Simulation summary

[DFT-LDA] (11-20) VSiC2 surface (No. 160), 4.6 Å slab (remark: doubtful: it includes the strain energy of another functional's geometry): surface energy per unit area = 2.6 J/m2
[PET-OMat-S+D3(BJ) (machine-learned potential)] Ga2S2Te (No. 109), neutral Ga antisite on the Te site (Ga_Te), 30-atom supercell, referenced to the pure elements: defect formation energy = 1.9 eV
[PET-OMat-S (machine-learned potential)] ordered In0.5Ga0.5As0.25P0.75 (No. 42): mean atomic volume = 24 Å³/atom
[DFT (PBEsol)] Na2FeCdAs2 (P-4m2): unit-cell edge length a = 4.144 angstrom, c = 7.211 angstrom, ρ = 4.883 g cm⁻³, mean nearest-neighbour (NN) spacing = 2.766 angstrom, avg. distance from Cd to its 8 NNs = 2.778 angstrom
[DFT (PBEsol)] (11-20) SrLa surface (No. 187), 15.4 Å slab: work function φ = 2.6 eV
[DFT (PBEsol)] ordered Sc0.5Al0.5N (No. 12), substitutional Si on the Al site (Si_Al), +1% biaxial strain in the (001) plane (cubic {311}), 1 in 8 substituted: unit-cell edge length a = 10.13 angstrom, lattice parameter b = 3.055 angstrom, c = 5.240 angstrom, avg. dopant–NN distance (6 neighbors) = 2.026 angstrom, volumetric strain based on volume per atom = -0.086 %
[PET-OMat-S (machine-learned potential)] ordered RuTe0.5Se1.5 (No. 4): isotropic shear modulus μ (Hill approximation) = 80.55 GPa, Hill-averaged Young's modulus = 200.6 GPa, maximum phonon frequency at Γ (simulation cell) = 262.0 cm^-1, mixing energy relative to RuTe2 and RuSe2 in the Pa-3 structure = 24.59 meV atom⁻¹, VRH Poisson's ratio = 0.245, v_L (polycrystal) = 5.395 km/s
[PBE0] SnSiO4 (Cmmm), N substituting for O (4-fold site), 12.5% N: computed widest band gap in the vicinity of the Fermi level = 3.822 eV, computed gap between the highest occupied and lowest unoccupied levels = 3.822 eV, total magnetization of the cell = 1 Bohr magnetons, maximum local spin moment = 0.632 Bohr magnetons
[DFT (PBEsol)] (1 0 0) ordered SrHf0.5Ti0.5O3 surface (No. 87), 8.4 Å slab: ionization energy = 6.2 eV
[DFT (PBE)] (0 1 0) orthorhombic barium iodide surface (No. 62), 8.2 Å slab: surface energy per unit area = 0.1 J/m2
[DFT-LDA] ordered Ga0.4Al0.6P (No. 8), neutral P monovacancy (V_P) (site 4 of 5), supercell of 30 atoms (remark: doubtful: the moment doesn't fit the electron count, so bands are partly filled on this k-mesh): total magnetization of the cell = 0.773 Bohr magnetons, maximum local spin moment = 0.107 Bohr magnetons
[DFT (PBEsol)] AlInB3N5 (No. 8): reciprocal of the direction-averaged inverse hole effective mass = 0.906 m_e, isotropic shear modulus μ (Hill approximation) = 156.1 GPa, Hill-averaged Young's modulus = 390.7 GPa, maximum phonon frequency at Γ (simulation cell) = 983.1 cm^-1, mixing energy relative to Al2B3N5 and In2B3N5 in the Imm2 structure = 21.82 meV atom⁻¹, VRH Poisson's ratio = 0.251